First-principles data

PET-OMat-S (machine-learned potential) gives cooperite (PtS) (biaxially strained by -0.8% in the (110) plane) (remark: without LO-TO splitting) a highest-frequency Γ mode without LO–TO splitting of 457 1/cm.
SG4 predicts that tetragonal Hg2SnSiAs4 (space group I-4) (biaxially strained by +2% in the (001) plane) (remark: without LO-TO splitting) has a highest-frequency Γ mode without LO–TO splitting of 359 1/cm.
LDA predicts that monoclinic InAsS (space group P2_1/m) (under uniaxial strain of +0.8% in the [100] direction) (remark: without LO-TO splitting) has a highest-frequency Γ mode without LO–TO splitting of 284 1/cm.
PET-OMAD-S (machine-learned potential) predicts that In2Al2AsP3 (space group P-4m2) (remark: without LO-TO splitting) has a highest-frequency Γ mode without LO–TO splitting of 409 1/cm.